Simulation summary

| crystal | system | functional | remark | result |
|---|---|---|---|---|
| polar orthorhombic zirconium oxide | K dopant on a Zr site | r2SCAN | this charge state isn't settled | local magnetic moment on the K atom in charge state 0, within its PAW sphere 0.01 μB |
| wurtzite GaN with Ca on 4.17% of the cation sites and Ta on 2.08% of the cation sites | stress-free, one quasi-random Ga45Ca2TaN48 cell | HSE06 on r2SCAN+rVV10 geometries | this method missed its lab check | calculated E_gap (counting any defect levels) 3.09 eV |